monoclinic Ta4ReTe10 (Cm, #8), (001) biaxial strain, ε = +2% | hybrid DFT (HSE06) | calculated energy gap: 0.00 eV